Relaxed structures from a DFT study of these cases:
- the reaction Zr(CH3)3* + F* + CH4(g) → Zr(CH3)4* + HF(g) at a top Zr atom (originally bonded to 6 F; already out on the surface, 6.4 Å from its lattice site) on fluorinated monoclinic ZrO2(-111), with 18.0 F per nm²
- the reaction Zr(CH3)4* → Zr vacancy + Zr(CH3)4(g) at a top Zr atom (originally bonded to 6 F; already out on the surface, 6.4 Å from its lattice site) on fluorinated monoclinic ZrO2(-111), with 18.0 F per nm²
- the reaction Zr* + 4 F* → Zr vacancy + ZrF4(g) at a top Zr atom (originally bonded to 6 F; already out on the surface, 6.4 Å from its lattice site) on fluorinated monoclinic ZrO2(-111), with 18.0 F per nm²
- the reaction Zr* + 4 F* + 4 CH4(g) → Zr vacancy + Zr(CH3)4(g) + 4 HF(g) at a top Zr atom (originally bonded to 6 F; already out on the surface, 6.4 Å from its lattice site) on fluorinated monoclinic ZrO2(-111), with 18.0 F per nm²
- a top Zr atom (originally bonded to 6 F; already out on the surface, 6.4 Å from its lattice site) carrying 3 CH3 (the surface has 3 F fewer) on fluorinated monoclinic ZrO2(-111), with 18.0 F per nm²
- a top Zr atom (originally bonded to 6 F; already out on the surface, 6.4 Å from its lattice site) carrying 4 CH3 (the surface has 4 F fewer) on fluorinated monoclinic ZrO2(-111), with 18.0 F per nm²

They can include metastable forms and reference structures, such as a clean host or a free molecule. Learned potentials proposed many of the starting structures, and made any amorphous part.

A slab (C4F44H12O48Zr36), relaxed in r2SCAN+rVV10 with the first 48 atoms held:
144
Lattice="11.9703 0 0 -4.9808 11.1149 0 0 0 30" pbc="T T F"
F 9.416 1.998 6.005
F 3.769 5.708 6.004
F -1.879 9.416 6
F 6.556 1.361 6.582
F 0.907 5.067 6.582
F 7.224 8.771 6.582
F 2.499 2.951 6.812
F 8.819 6.657 6.812
F 3.168 10.36 6.813
F -0.054 2.424 6.918
F 6.268 6.127 6.92
F 0.618 9.832 6.919
F 1.662 0.015 7.116
F 7.983 3.722 7.116
F 2.332 7.427 7.116
F 10.669 0.321 7.457
F 5.018 4.027 7.457
F -0.633 7.733 7.457
Zr 9.733 2.516 7.792
Zr 4.082 6.221 7.793
Zr -1.568 9.925 7.79
O 4.276 0.652 7.855
O -1.375 4.358 7.854
O 4.945 8.062 7.856
Zr 6.382 0.217 8.083
Zr 0.73 3.923 8.081
Zr 7.05 7.628 8.082
Zr 3.832 2.529 8.253
Zr -1.818 6.235 8.253
Zr 4.502 9.94 8.254
F 8.421 0.907 8.529
F 2.77 4.612 8.528
F -2.88 8.319 8.529
Zr 0.496 0.382 8.725
Zr 6.815 4.087 8.724
Zr 1.165 7.793 8.724
F 1.828 2.098 8.913
F 8.149 5.802 8.914
F 2.499 9.507 8.915
O 5.924 2.207 8.965
O 0.273 5.912 8.964
O 6.593 9.617 8.966
O -0.662 2.122 9.224
O 5.658 5.827 9.225
O 0.008 9.533 9.225
O 8.57 3.279 9.473
O 2.92 6.984 9.473
O -2.73 10.69 9.473
O 3.835 2.95 10.215
O -1.789 6.684 10.191
O 4.525 10.41 10.197
O 6.658 0.225 10.542
O 1.019 3.925 10.548
O 7.332 7.653 10.518
O 0.235 0.316 10.818
O 6.548 4.006 10.843
O 0.905 7.717 10.846
Zr 6.201 9.438 11.135
Zr 5.538 2.04 11.161
Zr -0.092 5.731 11.156
O 4.911 7.87 11.25
O 4.247 0.456 11.334
Zr -0.273 2.364 11.276
O -1.394 4.154 11.289
Zr 6.045 6.079 11.33
Zr 0.419 9.776 11.356
Zr 8.617 3.569 11.548
Zr 2.965 7.249 11.531
Zr -2.674 10.966 11.501
O 4.081 5.438 11.577
O -1.559 9.163 11.619
O 9.759 1.745 11.655
Zr -2.852 7.561 11.748
Zr 8.458 0.146 11.791
Zr 2.829 3.862 11.828
O 8.099 5.633 12.035
O 1.775 1.883 12.106
O 2.488 9.317 12.087
O 7.311 1.955 12.335
O -3.974 9.412 12.305
O 1.678 5.672 12.351
O 4.518 2.903 12.746
O -1.199 6.588 12.673
O 5.167 10.272 12.7
F -0.174 2.773 13.368
O 6.051 6.418 13.386
O 0.531 10.145 13.42
O 8.762 3.749 13.644
O 3.331 7.447 13.637
O 2.651 0.004 13.767
O -3.262 7.459 13.919
O 8.148 0.079 13.996
O 2.427 3.744 13.987
F 0.757 7.616 14.018
Zr 1.484 1.79 14.197
Zr 7.738 5.482 14.155
Zr 2.228 9.208 14.217
O 0.211 0.215 14.266
Zr 7.757 2.185 14.512
F 0.025 5.246 14.544
Zr -3.534 9.488 14.472
O 6.488 3.877 14.626
Zr 2.03 5.798 14.647
F 5.679 1.421 14.72
Zr -1.249 6.983 14.717
F 6.372 8.872 14.693
Zr 5.275 10.929 14.724
F 9.852 1.79 14.842
Zr 4.521 3.462 14.854
O -1.53 9.005 14.935
O 4.058 5.408 15.07
Zr 4.965 7.206 15.107
Zr -0.606 10.822 15.069
F 3.279 1.706 15.345
F 4.076 9.248 15.308
F 9.398 5.591 15.491
F 6.82 6.395 15.783
F 2.379 7.541 15.811
F 1.214 9.981 15.824
F 0.745 2.36 16.03
F -3.703 9.849 16.336
F 7.735 1.953 16.401
F -0.333 6.993 16.416
F 5.58 10.903 16.609
F 4.721 3.197 16.739
H 0.685 4.807 16.818
C 1.776 4.889 16.751
H 2.327 3.949 16.879
F -0.935 10.915 16.933
F 4.856 7.391 16.987
H 9.927 3.671 17.525
H 2.128 5.6 17.498
Zr 0.519 2.836 18.141
H 9.825 2.058 18.251
C 10.322 3.031 18.325
H 0.435 0.113 18.41
H 2.15 0.564 18.453
C 1.149 0.854 18.789
H 10.05 3.492 19.282
C 1.335 4.037 19.796
H 2.428 4.064 19.843
H 0.971 5.07 19.785
H 1.136 0.824 19.885
H 0.97 3.562 20.717

A slab (C4F44H12O48Zr36), relaxed in r2SCAN+rVV10 with the first 48 atoms held:
144
Lattice="11.9703 0 0 -4.9808 11.1149 0 0 0 30" pbc="T T F"
F 9.416 1.998 6.005
F 3.769 5.708 6.004
F -1.879 9.416 6
F 6.556 1.361 6.582
F 0.907 5.067 6.582
F 7.224 8.771 6.582
F 2.499 2.951 6.812
F 8.819 6.657 6.812
F 3.168 10.36 6.813
F -0.054 2.424 6.918
F 6.268 6.127 6.92
F 0.618 9.832 6.919
F 1.662 0.015 7.116
F 7.983 3.722 7.116
F 2.332 7.427 7.116
F 10.669 0.321 7.457
F 5.018 4.027 7.457
F -0.633 7.733 7.457
Zr 9.733 2.516 7.792
Zr 4.082 6.221 7.793
Zr -1.568 9.925 7.79
O 4.276 0.652 7.855
O -1.375 4.358 7.854
O 4.945 8.062 7.856
Zr 6.382 0.217 8.083
Zr 0.73 3.923 8.081
Zr 7.05 7.628 8.082
Zr 3.832 2.529 8.253
Zr -1.818 6.235 8.253
Zr 4.502 9.94 8.254
F 8.421 0.907 8.529
F 2.77 4.612 8.528
F -2.88 8.319 8.529
Zr 0.496 0.382 8.725
Zr 6.815 4.087 8.724
Zr 1.165 7.793 8.724
F 1.828 2.098 8.913
F 8.149 5.802 8.914
F 2.499 9.507 8.915
O 5.924 2.207 8.965
O 0.273 5.912 8.964
O 6.593 9.617 8.966
O -0.662 2.122 9.224
O 5.658 5.827 9.225
O 0.008 9.533 9.225
O 8.57 3.279 9.473
O 2.92 6.984 9.473
O -2.73 10.69 9.473
O 3.829 2.941 10.21
O -1.81 6.662 10.199
O 4.527 10.393 10.191
O 6.646 0.238 10.494
O 0.979 3.875 10.518
O 7.346 7.648 10.525
O 0.231 0.3 10.831
O 6.558 3.999 10.827
O 0.874 7.725 10.828
Zr 5.557 2.023 11.086
Zr -0.084 5.712 11.133
Zr 6.209 9.415 11.119
Zr -0.26 2.332 11.327
Zr 6.019 6.051 11.33
O 4.94 7.846 11.256
Zr 0.387 9.772 11.332
O 4.241 0.48 11.35
O -1.386 4.138 11.377
O 4.076 5.413 11.542
Zr 2.947 7.213 11.532
Zr -2.693 11.008 11.548
O 9.733 1.734 11.629
Zr 8.623 3.562 11.553
O -1.578 9.172 11.632
Zr 8.432 0.153 11.748
Zr -2.867 7.571 11.748
Zr 2.74 3.874 11.827
O 2.445 9.329 12.018
O 1.783 1.881 12.149
O 8.071 5.628 12.083
O 1.684 5.667 12.167
O 7.295 1.958 12.334
O -3.982 9.402 12.356
O 4.592 3.004 12.672
O -1.192 6.623 12.676
O 5.136 10.284 12.657
F -0.255 2.559 13.436
O 0.507 10.17 13.397
O 5.928 6.163 13.451
O 3.483 7.576 13.558
O 8.77 3.715 13.683
O -2.322 11.074 13.833
O 8.144 0.048 13.944
O -3.25 7.439 13.905
O 2.477 3.746 13.983
F 0.779 7.673 14.018
Zr 2.228 9.167 14.12
Zr 7.753 5.46 14.198
O 0.159 0.066 14.277
F 0.1 5.178 14.288
F 6.204 8.724 14.449
Zr 1.409 1.741 14.498
Zr 7.819 2.118 14.539
Zr -3.579 9.443 14.509
Zr 4.607 3.41 14.568
Zr -1.137 6.95 14.642
Zr 5.231 10.743 14.642
F 5.738 1.396 14.652
O 6.554 3.802 14.804
F 9.865 1.606 15.002
Zr 4.792 7.027 15.055
O -1.553 8.94 15.107
Zr -0.6 10.767 15.053
F 3.517 1.847 15.337
O 4.026 5.176 15.368
F 3.909 9.236 15.388
Zr 1.797 5.19 15.531
F -2.476 5.624 15.482
F 0.846 3.246 15.802
F 6.753 6.298 15.792
F 2.605 7.131 15.816
F 1.195 9.775 15.777
F 0.134 6.486 16.24
F 7.838 8.846 16.337
F 7.697 1.828 16.424
C 1.496 0.726 16.558
F 5.74 10.413 16.582
H -3.171 10.829 16.837
H 0.451 0.82 16.868
F 5.176 7.793 16.894
F -0.617 11.098 16.93
H 2.1 1.384 17.186
F 2.117 4.766 17.332
Zr 6.504 9.012 18.236
H -3.077 7.648 18.705
H -2.69 9.375 18.678
C -3.426 8.64 19.019
H 9.954 0.048 19.218
H 11.665 0.504 19.173
H 5.827 6.54 19.332
C 5.99 10.805 19.412
C 5.568 7.565 19.621
H 4.476 7.65 19.59
H -3.441 8.656 20.114
H 6.082 10.587 20.481
H 5.9 7.726 20.65

A slab (C4F44H12O48Zr36), relaxed in r2SCAN+rVV10 with the first 48 atoms held:
144
Lattice="11.9703 0 0 -4.9808 11.1149 0 0 0 30" pbc="T T F"
F 9.416 1.998 6.005
F 3.769 5.708 6.004
F -1.879 9.416 6
F 6.556 1.361 6.582
F 0.907 5.067 6.582
F 7.224 8.771 6.582
F 2.499 2.951 6.812
F 8.819 6.657 6.812
F 3.168 10.36 6.813
F -0.054 2.424 6.918
F 6.268 6.127 6.92
F 0.618 9.832 6.919
F 1.662 0.015 7.116
F 7.983 3.722 7.116
F 2.332 7.427 7.116
F 10.669 0.321 7.457
F 5.018 4.027 7.457
F -0.633 7.733 7.457
Zr 9.733 2.516 7.792
Zr 4.082 6.221 7.793
Zr -1.568 9.925 7.79
O 4.276 0.652 7.855
O -1.375 4.358 7.854
O 4.945 8.062 7.856
Zr 6.382 0.217 8.083
Zr 0.73 3.923 8.081
Zr 7.05 7.628 8.082
Zr 3.832 2.529 8.253
Zr -1.818 6.235 8.253
Zr 4.502 9.94 8.254
F 8.421 0.907 8.529
F 2.77 4.612 8.528
F -2.88 8.319 8.529
Zr 0.496 0.382 8.725
Zr 6.815 4.087 8.724
Zr 1.165 7.793 8.724
F 1.828 2.098 8.913
F 8.149 5.802 8.914
F 2.499 9.507 8.915
O 5.924 2.207 8.965
O 0.273 5.912 8.964
O 6.593 9.617 8.966
O -0.662 2.122 9.224
O 5.658 5.827 9.225
O 0.008 9.533 9.225
O 8.57 3.279 9.473
O 2.92 6.984 9.473
O -2.73 10.69 9.473
O 3.833 2.949 10.207
O -1.816 6.659 10.199
O 4.526 10.392 10.203
O 6.657 0.234 10.508
O 0.98 3.88 10.502
O 7.348 7.656 10.55
O 0.241 0.304 10.838
O 6.553 3.995 10.83
O 0.877 7.732 10.829
Zr 5.563 2.01 11.087
Zr -0.087 5.717 11.118
Zr 6.206 9.434 11.16
O 4.242 0.476 11.322
Zr -0.285 2.344 11.287
Zr 6.026 6.067 11.327
O 4.935 7.851 11.262
O -1.394 4.139 11.36
Zr 0.39 9.782 11.358
Zr 8.612 3.553 11.548
Zr 2.939 7.236 11.533
Zr -2.68 10.964 11.545
O 9.729 1.738 11.616
O 4.087 5.431 11.557
O -1.58 9.153 11.597
Zr 8.46 0.131 11.787
Zr 2.76 3.908 11.792
Zr -2.872 7.571 11.774
O 2.435 9.335 12.044
O 8.064 5.618 12.074
O 1.687 5.675 12.148
O 1.767 1.898 12.151
O 7.293 1.943 12.344
O -3.979 9.404 12.41
O 4.577 2.99 12.671
O -1.185 6.589 12.669
O 5.165 10.285 12.696
F -0.251 2.559 13.399
O 0.47 10.162 13.435
O 5.952 6.22 13.474
O 3.455 7.589 13.572
O 8.746 3.714 13.672
O -2.293 11.104 13.706
O 2.471 3.744 13.937
O -3.246 7.4 13.908
O 8.119 0.038 13.994
F 0.806 7.612 14.018
Zr 7.769 5.447 14.176
Zr 2.194 9.191 14.153
Zr 1.475 1.724 14.251
F 0.117 5.079 14.307
O 0.214 0.13 14.452
Zr 7.765 2.113 14.532
F 5.65 1.394 14.65
Zr 4.572 3.35 14.578
Zr -1.113 6.892 14.631
F 6.238 8.766 14.567
Zr -3.566 9.431 14.616
O 6.513 3.802 14.776
Zr 5.232 10.814 14.787
F 9.823 1.692 14.946
Zr 4.756 7.03 15.019
O -1.495 8.84 15.034
Zr -0.678 10.724 15.179
O 4.025 5.146 15.341
F 3.362 1.839 15.389
F 3.916 9.212 15.424
Zr 1.804 5.133 15.537
F -2.483 5.589 15.492
F 0.96 2.984 15.771
F 2.595 7.056 15.84
F 1.112 9.655 15.818
F 6.799 6.24 15.859
F -2.73 10.753 16.059
F 0.147 6.406 16.246
F 7.663 1.794 16.414
F 7.957 8.473 16.358
F 4.668 0.263 16.93
F 5.169 7.588 16.928
C 5.78 10.668 16.956
H 10.484 0.572 17.275
F 2.091 4.636 17.321
H 6.823 10.535 17.251
H 5.16 9.975 17.527
H 8.648 4.811 17.885
H 6.945 4.342 18
Zr 7.161 7.174 17.988
H -2.113 7.754 18.304
C 7.69 5.061 18.355
C -2.99 8.059 18.892
H -3.003 9.153 18.907
H 7.808 4.915 19.435
H 5.008 6.854 19.651
C 5.83 7.579 19.694
H 5.389 8.579 19.68
H -2.841 7.701 19.916
H 6.358 7.446 20.643
